DFT results

r²SCAN+rVV10 run on TlBr3 in R-3 finished: effective mass of electrons = 0.42 m₀
r2SCAN meta-GGA run on Na3Sc3PuS8 in R-3m finished: effective mass of electrons = 7.50 m₀
r2SCAN meta-GGA run on BiScWO6 in P-31c finished: effective mass of electrons = 0.75 m₀
r2SCAN meta-GGA run on Sc6WO12 in R-3 finished: effective mass of electrons = 7.30 m₀
r2SCAN meta-GGA run on NaCuPS4 in I4/mcm finished: effective mass of electrons = 1.20 m₀
r2SCAN meta-GGA run on SrAgScSe3 in C2/m finished: effective mass of electrons = 0.58 m₀
r²SCAN+rVV10 run on C12H15NOS in P-1 finished: effective mass of electrons = 2.70 m₀
r2SCAN meta-GGA run on K2Sc2As2O in I4/mmm finished: effective mass of electrons = 0.31 m₀
r²SCAN+U run on Cs2RbCrO4 in C2 finished: effective mass of electrons = 9.60 m₀
r2SCAN meta-GGA run on K2ScCrS4 in P2/m finished: effective mass of electrons = 1.30 m₀
r2SCAN meta-GGA run on CsAsOF4 in P2_1/c finished: effective mass of electrons = 0.88 m₀
r²SCAN+U run on MgMnTi2O6 in R3 finished: effective mass of electrons = 7.50 m₀
r2SCAN meta-GGA run on Ag2CrO5 in C2/c finished: effective mass of electrons = 4.10 m₀
r2SCAN meta-GGA run on KCuAsO4 in I-4 finished: effective mass of electrons = 24.00 m₀
r²SCAN+rVV10 run on KZnGaCl4 in P2_1/m finished: effective mass of electrons = 0.78 m₀
r2SCAN meta-GGA run on Rb3Ca2RhO6 in C2/m finished: effective mass of electrons = 4.50 m₀